DFT results

amorphous In-Zn oxide (In:Zn = 1:2), Zn atom (bonded to 4 O; 3.06 Å from the defect) at an O vacancy (charge 0; the missing O was bonded to 2 In and 2 Zn; nearest metals In at 1.8 Å, Zn at 1.8 Å, Zn at 2.5 Å, In at 2.7 Å and Zn at 3.1 Å) by r2SCAN (remark: not checked against measurements; a learned potential made the glass; with the core hole its sign may differ) => initial-state Zn 1s core-level binding energy shift relative to the Zn average in the defect-free film 0.12 eV, initial-state chemical shift of the Zn 1s XPS binding energy from the same atom's defect-free value 0.12 eV